Calculated properties

## Ni3Ta7O19 in P63/m
DFT (r2SCAN) results
remark: the magnetic order is undecided
maximum on-site magnetic moment: 0.91 Bohr magnetons
net magnetization: 0.10 T
energy by which FM order is favored over the best competing order: 0.0 meV per magnetic atom

## Ba2Cu3Ag14 in R-3m
DFT (r2SCAN) results
crystallographic density Dx: 8.91 g/cm^3
formation energy with respect to competing phases: 34 meV per atom
cohesive energy per atom: 3.02 eV per atom
electronic density of states at the Fermi level N(EF): 0.23 per eV per atom

## V4Mn3Co in R-3m
DFT (r2SCAN) results
volume: 12.2 Å^3/atom

## KLa4P3Te2 in R-3m
hybrid DFT (HSE06) results
volume: 31.6 Å^3/atom